Simulation summary

At the RPBE level, silicon substituted on a Ti site at the CSL interface between C54-type TiSi2(001) and N-terminated wurtzite AlN(000-1) (interfacial area of 0.79 nm² per antisite, 4:9 surface-cell matching, rotated 0.1°, strains of 2.5% and 1.9% applied to AlN, a the shortest and c the longest lattice axis) (remark: not checked against measurements; an idealized interface, with no sites tried inside the AlN) shows a solute binding energy at the most stable site relative to a substitutional site in bulk TiSi2, negative if bound of -2.73 eV. At the DFT (r2SCAN) level, TiSi2 (Strukturbericht C54), (113) twin boundary, Ni on Ti site (in place of one titanium atom 0.5 Å off the boundary plane, one impurity atom per 0.72 nm², indexed with a < b < c) (remark: not checked against measurements) shows an energy change on moving the solute from a substitutional site in bulk TiSi2 to the segregation site of -0.39 eV. According to DFT (r2SCAN), Mn_Ti at the coincidence-site interface between C54 TiSi2(001) and 3C-SiC(111) terminated by Si (substitution for Ti, distance to interface plane 0.8 Å, 1 solute/0.59 nm², 3:7 surface cells, twisted by 10.7°, SiC strained by 1.6% and 1% in plane, shortest axis a and longest c) (remark: not checked against measurements; an idealized interface, with no sites tried inside the SiC) has an energy change on moving the solute from a substitutional site in bulk TiSi2 to the segregation site of -0.15 eV.